DFT results

formula, space group, system, functional, remark, result
NaCa2Ga4, Immm, -2.25% biaxial strain in the (100) plane, DFT (r2SCAN), doubtful, energy relative to the unstrained structure 4.201 meV per atom
Mg3La4Ge, P4/mmm, ε_biax = +1% in the (110) plane, PET-OMAD-S (machine-learned potential), -, energy relative to the unstrained structure 1.290 meV per atom; mean in-plane normal stress in the tension-positive convention 0.716 GPa
Ga2AlPAs2, Imm2, ε_biax = -2% in the (010) plane, GFN1-xTB (tight binding), -, energy relative to the unstrained structure 7.174 meV per atom; mean in-plane normal stress in the tension-positive convention -2.563 GPa
RhPdAs, P4/nmm, "+1.6% [100] uniaxial strain, lateral dimensions fixed", PET-OMat-S (machine-learned potential), -, energy relative to the unstrained structure 2.444 meV per atom; uniaxial normal stress (compression negative) 2.973 GPa
B2 cobalt monosilicide, -, ε_biax = -1.5% in the (001) plane, r2SCAN+rVV10, doubtful, energy relative to the unstrained structure 5.056 meV per atom
stannite copper zinc germanium selenide, I-42m, ε_biax = +2% in the (100) plane, DFT (PBEsol), -, energy relative to the unstrained structure 4.126 meV per atom; mean in-plane normal stress in the tension-positive convention 1.528 GPa
Ge3Si2C, Cm, ε_biax = +2% in the (001) plane, GFN1-xTB (tight binding), -, energy relative to the unstrained structure 7.868 meV per atom; mean in-plane normal stress in the tension-positive convention 3.335 GPa
BeZnSeTe, Pmm2, -3% biaxial (010) strain at constant perpendicular cell length, r2SCAN+D3(BJ), -, energy relative to the unstrained structure 22.37 meV per atom; mean in-plane normal stress in the tension-positive convention -5.396 GPa
L12 VRh3, -, ε_biax = -1.6% in the (001) plane, PET-MAD-S 1.6 (machine-learned potential), -, energy relative to the unstrained structure 9.313 meV per atom; mean in-plane normal stress in the tension-positive convention -7.133 GPa
Ga3In3P2Sb4, Cm, +3% biaxial (001) strain at constant perpendicular cell length, DFT (r2SCAN), -, energy relative to the unstrained structure 19.48 meV per atom; mean in-plane normal stress in the tension-positive convention 3.401 GPa
MgCoNi3O8, R-3m, ε_biax = -3% in the (11-20) plane, PET-OMAD-S (machine-learned potential), -, energy relative to the unstrained structure 11.85 meV per atom; mean in-plane normal stress in the tension-positive convention -6.756 GPa
ordered In0.2Ga0.2Al0.6Sb, Cm, +1.6% biaxial (001) strain at constant perpendicular cell length, PET-OMat-S+D3(BJ) (machine-learned potential), -, energy relative to the unstrained structure 5.304 meV per atom; mean in-plane normal stress in the tension-positive convention 1.689 GPa
SrCaO2, R-3m, -1% biaxial strain in the (0001) plane, PET-OMat-S+D3(BJ) (machine-learned potential), -, energy relative to the unstrained structure 1.933 meV per atom; mean in-plane normal stress in the tension-positive convention -2.033 GPa
InSH, Pm, uniaxial strain ε = -1% along [001], r2SCAN+D3(BJ), -, energy relative to the unstrained structure 0.472 meV per atom; uniaxial normal stress (compression negative) -0.589 GPa
CoRuCuAl2, P4mm, shear strain of +3.6% between the [001] and [100] directions, PET-MAD-S 1.6 (machine-learned potential), -, energy relative to the unstrained structure 6.487 meV per atom; τ_shear 4.718 GPa
Fe5Co2Ni, I4/mmm, "+2% biaxial strain in the (001) plane, other dimensions held", PET-OMat-S (machine-learned potential), -, energy relative to the unstrained structure 10.35 meV per atom; mean in-plane normal stress in the tension-positive convention 7.042 GPa